Computed values

Task: estimate the PBEsol result for orthorhombic SnSiO$_4$ in Cmmm (biaxially strained by +1.5% in the (001) plane (tetragonal {001})).
Answer: computed largest energy gap near the Fermi level 1.840 eV and computed HOMO-LUMO gap 1.840 eV

Q: What does r2SCAN+rVV10 give for a sheet of 3R-MoS2 in R3m (2 layers) (remark: doubtful)?
A: The CBM effective mass is 0.47 mₑ.

Measurements on bulk HfO2 (monoclinic, P21/c) find a band gap of 6.0 eV (approximate).
Q: What does revPBE give for a (001)-oriented rutile HfO$_2$ surface (t$_{film}$ = 4.8 Å)?
A: The computed energy band gap is 2.77 eV.

Task: estimate the revPBE+U result for B incorporated on the N sublattice (B$_{\mathrm{N}}$) (next to 3 Ti and 3 W) in trigonal Ti$_2$TaWN$_4$ in P3m1 (substituted fraction x = 1/16).
Answer: DOS near E$_F$ (about ±0.4 eV) 0.433 states/eV per atom

Task: estimate the PBE result for a (110)-oriented zinc blende AlP surface in F-43m (t$_{film}$ = 7.7 Å).
Answer: electron affinity χ 4.39 eV

Task: estimate the PBE result for cubic Nb$_4$CN$_3$ in Pm-3m.
Answer: mass density 8.103 g cm⁻³, mean nearest-neighbor separation 2.217 Å, a 4.435 Å, avg. distance from C to its 6 NNs 2.217 Å and avg. distance from N to its 6 NNs 2.217 Å

Q: What does revTPSS give for a (010)-oriented monoclinic In$_2$GaPAs$_2$ surface in Cm (t$_{film}$ = 4.2 Å) (remark: doubtful: it includes the strain energy of another functional's geometry)?
A: The surface energy is 0.44 J/m2.

Q: What does PBEsol give for a (0001)-oriented hexagonal Na$_3$Sb surface in P6$_3$/mmc (t$_{film}$ = 18.9 Å)?
A: The mean nearest-neighbor separation is 3.092 Å, the separation of the film's two opposite outermost atomic planes is 17.08 Å and the closest atom–atom distance is 3.065 Å.

Experiment gives undoped ScN (Fm-3m) a band gap of 0.9 eV.
Q: What does PBE give for Cd incorporated on the Sc sublattice (Cd$_{\mathrm{Sc}}$) in zinc blende ScN (substituted fraction x = 1/16)?
A: The computed largest energy gap near the Fermi level is 2.374 eV and the computed HOMO-LUMO gap is 0.000 eV.

Q: What does PBE give for the (11-20) surface of MgCdZnTe3 in P3m1 (9.1 Å film)?
A: The surface energy is 0.23 J/m2.

Q: What does LDA give for a nanosheet of trigonal HfSTe in P3m1 (4-layer stack) (remark: doubtful: the differences between the cells may be largely numerical noise or rounding)?
A: The DOS near E$_F$ (about ±0.2 eV) is 0.236 states/eV per atom.

Task: estimate the HSE06@PBE result for trigonal NaS in P31m.
Answer: computed largest energy gap near the Fermi level 1.913 eV and computed HOMO-LUMO gap 1.913 eV

Q: What does RPBE give for a (11-20)-oriented rhombohedral MgAu$_2$TiGe$_2$ surface in R3m (t$_{film}$ = 8.6 Å)?
A: The work function is 4.27 eV.

Q: What does HSE06@PBE give for a (100)-oriented tetragonal SnCd$_2$F$_6$ surface in I4/mmm (t$_{film}$ = 5.9 Å)?
A: The computed E$_g$ (direct) is 3.525 eV.

Task: estimate the PBE result for the (010) surface plane of lautite (CuAsS) (t$_{film}$ = 5.7 Å).
Answer: surface energy 0.37 J/m2

Task: estimate the PW91 result for neutral H in an interstitial position (H$_{\mathrm{i}}$) in monoclinic HfTi$_7$Si$_8$ in Pm (32-atom simulation cell, with respect to the elemental phases) (remark: doubtful: it includes the strain energy of another functional's geometry).
Answer: formation enthalpy 0.09 eV